DFT results

With HSE06, we obtain for Cs2SrH4 in I4/mmm (on the lattice of Cs2CaH4) a calculated lowest direct bandgap of 3.779 eV.